Simulation summary

crystal & space group & functional & bulk density of states at the Fermi energy [states/(eV atom)] \\
\hline
hexagonal IrAl3 & P6_3/mmc & PBEsol + non-self-consistent spin-orbit coupling on rescaled r²SCAN geometries & 0.254 \\